Calculated properties

(110) In2NP surface (Pmc2_1), 16.6 Å thin film
functional: hybrid DFT (HSE06)
theoretical lowest direct bandgap: 1.095 eV

PtNiCuAl3 (R3m), Au atom occupying a Ni lattice site (Au_Ni), 1/4 substitution
functional: r2SCAN+rVV10
D(E) averaged from about 0.4 eV below to about 0.4 eV above EF: 0.436 states/eV per atom

(110) SnSeS surface (Imma), 8.1 Å thin film
functional: PET-MAD-S 1.6 (machine-learned potential)
surface formation energy: 0.35 J/m²

BeSiCTe (R3m), 2D slab, 2-layer slab
functional: r2SCAN+D3(BJ)
D(E) averaged from about 0.2 eV below to about 0.2 eV above EF: 0.163 states/eV per atom